Calculated properties

Sc2SiS in R-3m by PET-OMAD-S (machine-learned potential) → Hill shear modulus 45.09 GPa, Young's modulus E in the Hill approximation 114.3 GPa, second-order elastic constant C11 125.4 GPa, second-order elastic constant C12 43.19 GPa, second-order elastic constant C13 66.82 GPa, second-order elastic constant C33 144.8 GPa
palladium dioxide in R-3m by MACE-MPA-0+D3(BJ) (machine-learned potential) → Hill shear modulus 38.51 GPa, Young's modulus E in the Hill approximation 97.77 GPa, second-order elastic constant C11 240.2 GPa, second-order elastic constant C12 89.70 GPa, second-order elastic constant C13 20.79 GPa, second-order elastic constant C33 60.66 GPa
Fe2CoPt3 in P2/m by EAM (force field) → Hill shear modulus 59.91 GPa, Young's modulus E in the Hill approximation 164.8 GPa, Hill-averaged Poisson ratio 0.375, aggregate compressional wave velocity V_P 4.292 km s⁻¹, S-wave velocity of the polycrystalline material 1.917 km s⁻¹, Debye characteristic temperature from elastic data 275.1 K
Sc2HfN in Immm by PET-OMAD-S (machine-learned potential) → Hill shear modulus 44.60 GPa, Young's modulus E in the Hill approximation 116.3 GPa, Hill-averaged Poisson ratio 0.304, aggregate compressional wave velocity V_P 4.845 km s⁻¹, S-wave velocity of the polycrystalline material 2.573 km s⁻¹, Debye characteristic temperature from elastic data 330.3 K
VB3 in R-3m by PET-OMat-S (machine-learned potential) → Hill shear modulus 200.1 GPa, Young's modulus E in the Hill approximation 468.3 GPa, second-order elastic constant C11 586.4 GPa, second-order elastic constant C12 89.48 GPa, second-order elastic constant C13 137.1 GPa, second-order elastic constant C33 304.5 GPa
Mg6InAl in P4/mmm by PET-MAD-S 1.6 (machine-learned potential) → Hill shear modulus 25.31 GPa, Young's modulus E in the Hill approximation 63.72 GPa, second-order elastic constant C11 70.74 GPa, second-order elastic constant C12 30.38 GPa, second-order elastic constant C13 30.10 GPa, second-order elastic constant C33 73.24 GPa
Mg3HfTi2N6 in C2/m by PET-OMat-S (machine-learned potential) → Hill shear modulus 135.3 GPa, Young's modulus E in the Hill approximation 329.6 GPa, Hill-averaged Poisson ratio 0.218, aggregate compressional wave velocity V_P 8.108 km s⁻¹, S-wave velocity of the polycrystalline material 4.868 km s⁻¹, Debye characteristic temperature from elastic data 733.3 K
Hg3CdSeTe3 in Pmm2 by PET-MAD-S 1.6+D3(BJ) (machine-learned potential) → Hill shear modulus 11.63 GPa, Young's modulus E in the Hill approximation 31.97 GPa, Hill-averaged Poisson ratio 0.375, aggregate compressional wave velocity V_P 2.816 km s⁻¹, S-wave velocity of the polycrystalline material 1.260 km s⁻¹, Debye characteristic temperature from elastic data 131.5 K